According to r2SCAN+rVV10, a 2D slab of hexagonal molybdenum ditelluride (P63mc, hexagonal) (3-layer slab) (remark: doubtful) has an ionization energy of 4.98 eV. Experimentally, MoTe2 (P63/mmc) has an ionisation energy of 4.9 eV ((0001) face, photoemission). According to r2SCAN+D3(BJ), a 2D slab of monoclinic BrCl2Tl (Cm, monoclinic) (layer count 1) (remark: doubtful) has an ionization energy of 7.82 eV.